Simulation summary

| compound | method | remark | log10 of the forward rate constant in s⁻¹ (200 °C) | log10 of the forward rate constant in s⁻¹ (300 °C) | log10 of the forward rate constant in s⁻¹ (400 °C) | log10 of the backward rate constant in s⁻¹ (300 °C, per site at unit coverages) | log10 of the reaction probability per collision from the gas (300 °C) |
|---|---|---|---|---|---|---|---|
| the reaction SiF4* → SiF3* + F* on Si-terminated ZrSi2(021) (axes c < a < b) | harmonic transition-state theory on optB88-vdW//rev-vdW-DF2 | the same calculation in rev-vdW-DF2 missed its lab check on barriers; DFT didn't follow the whole path | 9.1 | 9.5 | 9.8 | 3.1 | -3.2 |